## cubic CaZrH<sub>6</sub> (Fm-3m)
PBEsol results
average electron effective mass: 1.28 m_0